Task: estimate the MACE-MPA-0 (machine-learned potential) result for MgCdZn intermetallic (Imma).
Answer: Voigt–Reuss–Hill shear modulus 18.34 GPa, polycrystalline Young's modulus (Hill) 48.94 GPa, VRH Poisson's ratio 0.334, polycrystalline longitudinal elastic wave velocity vl 3.602 km s⁻¹, vt (polycrystal) 1.797 km s⁻¹ and θD from the mean sound velocity 222.2 K